Calculated properties

monoclinic Zn3Cd4SeTe6 (Cm, monoclinic) by PET-MAD-S 1.6 (machine-learned potential) (remark: without LO-TO splitting) -> highest Γ-point phonon frequency 201 cm^-1